Calculated properties

Compound  Space group  System  Theory  Work function [eV]
VNi$_{6}$Ge(111) surface  P4/mmm  -  DFT-r2SCAN  4.54
TbNi4Si (100) surface  Cmmm, #65  spin-unpolarized  DFT-r2SCAN  3.93